With PBEsol, we obtain for ordered Mg0.25Hg0.75S (space group Pm) a mean distance from the S site to its first shell of neighbours of 2.511 Å. With PBEsol, we obtain for ordered In0.5Al0.5GaS3 (space group Cm) a mean distance from the S site to its first shell of neighbours of 2.406 Å.